Computed values

With r2SCAN meta-GGA, we obtain for cubic TiRh2Be (Fm-3m, no. 225) a G-modulus of 108 GPa and a modulus of elasticity of 278 GPa.
Calculations on K2CdSnTe4 (I-42m) with r2SCAN meta-GGA yield a G-modulus of 11 GPa and a modulus of elasticity of 28 GPa.